Simulation summary

Task: estimate the HISS result for the palladium bismuth telluride Pd$_{2}$BiTe [P-6m2, No. 187].
Answer: density of states within about 0.2 eV of the Fermi level 0.364 states/eV per atom and mean Fermi velocity 6.976 10⁵ m/s

Q: What does r2SCAN give for In5GaAlAs7 [R3m]?
A: The lattice constant a is 3.936 Å, the lattice constant c is 67.97 Å, the density is 6.530 g/cm³ and the mean distance to the nearest neighbour is 2.760 Å.

Q: What does MACE-MPA-0 (machine-learned potential) give for Nb$_{6}$MoPd intermetallic [I4/mmm, No. 139]?
A: The formation energy is -0.09 eV/atom.

Q: What does r2SCAN+SOC give for ordered La$_{2}$Ru$_{2}$Al$_{0.5}$Ga$_{0.5}$ [C2, No. 5] (biaxial ε$_{∥}$ = -2.4%, (100) plane)?
A: The density of states within about 0.2 eV of the Fermi level is 0.522 states/eV per atom.

Q: What does optB88-vdW give for ordered Hf$_{0.75}$Zr$_{0.25}$S$_{2}$ [R-3m, No. 166] (+2.4% uniaxial deformation along [1-100])?
A: The hole mass (harmonic mean over directions) is 0.353 m_e.

Task: estimate the r2SCAN+D3(BJ) result for NbO2 [P63/mmc].
Answer: density of states within about 0.4 eV of the Fermi level 0.661 states/eV per atom

Task: estimate the vdW-DF2 result for InSb$_{4}$Te$_{7}$ [P-3m1, No. 164].
Answer: density of states within about 0.4 eV of the Fermi level 0.256 states/eV per atom

Task: estimate the PBEsol result for the barium strontium calcium oxide Ba$_{3}$Sr$_{2}$CaO$_{6}$ [C2, No. 5].
Answer: volume 18.2 Å³/atom

Task: estimate the mBEEF result for the chromium platinum nitride Cr$_{3}$PtN [P-4m2, No. 115] (remark: doubtful: it includes the strain energy of another functional's geometry).
Answer: formation energy -0.42 eV/atom

Task: estimate the HSE06 result for TiRu4In [F-43m].
Answer: volume 15.3 Å³/atom

Q: What does SOGGA give for Cs2PdH6 [Fm-3m]?
A: The electron effective mass is 1.04 m_e.

Task: estimate the LDA result for FeIr$_{2}$Ga intermetallic [Fm-3m, No. 225] (at a pressure of 6 GPa).
Answer: magnetic moment 1.01 μB/atom

Q: What does HSE06 give for GeSiO$_{3}$ [Pm-3m, No. 221]?
A: The calculated band gap is 3.51 eV.

Q: What does r2SCAN give for Sc$_{4}$SbS$_{2}$ [Cmcm, No. 63] (biaxial ε$_{∥}$ = -1.5%, (001) plane)?
A: The density of states within about 0.4 eV of the Fermi level is 0.535 states/eV per atom, the energy relative to the unstrained cell is 4.255 meV/atom and the mean in-plane stress, positive in tension is -2.281 GPa.

Task: estimate the PBEsol result for Al$_{3}$NiCuIrLa$_{3}$ [P-62m, No. 189].
Answer: calculated band gap 0.00 eV

Task: estimate the optB86b-vdW result for TiCoNiAl intermetallic [P4$_{2}$/mmc, No. 131] (remark: doubtful: it includes the strain energy of another functional's geometry).
Answer: energy relative to the F-43m order 84.10 meV/atom

Task: estimate the LDA result for C$_{4}$H$_{9}$NO$_{4}$Se [Pc, No. 7] (at a pressure of 3 GPa) (remark: doubtful).
Answer: electron effective mass 2.93 m_e

Task: estimate the MACE-MPA-0 (machine-learned potential) result for ordered LaCuZn$_{0.5}$Cd$_{0.5}$ [P-3m1, No. 164].
Answer: lowest optical phonon at the zone centre (negative if imaginary) 34.01 cm⁻¹

Task: estimate the HSE06 result for Eu$_{3}$TiPt$_{4}$ intermetallic [P4/mmm, No. 123].
Answer: volume 21.3 Å³/atom

Task: estimate the HISS result for the yttrium manganese gallium boride Y$_{2}$Mn$_{2}$Ga$_{2}$B [C2/m, No. 12] (biaxial ε$_{∥}$ = +0.5%, (100) plane) (remark: doubtful: it relaxed to a cell whose proportions differ from the given one's by over 8%).
Answer: calculated band gap 0.00 eV

Task: estimate the EAM (force field) result for TiCo$_{6}$Al$_{5}$ intermetallic [Cmmm, No. 65].
Answer: volume 13.3 Å³/atom

Q: What does DD-PBE0 give for C$_{5}$H$_{12}$Cl$_{2}$N$_{4}$OZn [P-1, No. 2] (at a pressure of 3 GPa)?
A: The calculated smallest direct gap is 7.295 eV.

Task: estimate the r2SCAN+D3(BJ) result for CS2 [Pbcn] (at 0.5 GPa).
Answer: volume 24.7 Å³/atom

Q: What does vdW-DF give for LiCa2AgCl6 [R3] (at 1.5 GPa)?
A: The volume is 25.3 Å³/atom.

Q: What does r2SCAN give for PtS [P63mc]?
A: The formation energy is -0.05 eV/atom.
Experimentally, PtS (P42/mmc) has a formation enthalpy of -20.18 kcal/mol, or -0.4375 eV/atom (298 K).

Q: What does HSE06 give for SiC [P3m1] (+1.5% shear strain between [11-20] and [0001])?
A: The mean distance to the nearest neighbour is 1.876 Å, the shortest distance from C to its first shell of neighbours is 1.876 Å and the longest distance from C to its first shell of neighbours is 1.889 Å.

Q: What does PBEsol+DMFT give for FeCoNi$_{4}$ intermetallic [P2$_{1}$/m, No. 11]?
A: The largest lasting moment of a d shell in the paramagnet is 2.437 μB and the largest instantaneous moment of a d shell is 2.700 μB.

Q: What does PBEsol give for the lead aluminum tin oxide PbAl$_{2}$SnO$_{6}$ [P4/mmm, No. 123]?
A: The formation energy is -1.98 eV/atom.

Task: estimate the PBEsol result for IrAsTe [Pca2$_{1}$, No. 29].
Answer: hole mass (harmonic mean over directions) 0.333 m_e, shear modulus (Hill average) 96.65 GPa, Young's modulus (Hill average) 240.7 GPa, median energy of the optical transitions 3.343 eV and Poisson's ratio (Hill average) 0.245

Q: What does CHGNet 0.3.0 (machine-learned potential) give for Pt$_{3}$Mn$_{4}$Cu intermetallic [I4/mmm, No. 139] (at a pressure of 15 GPa)?
A: The volume is 12.7 Å³/atom.

Task: estimate the HSE06+D3 result for SiSeS [Pbcm] (Pbcm order with 33% unlike pairs).
Answer: calculated smallest direct gap 3.675 eV

Task: estimate the rev-vdW-DF2 result for ZrNbW intermetallic [Imma, No. 74] (in the ZrVW lattice).
Answer: density of states within about 0.2 eV of the Fermi level 0.879 states/eV per atom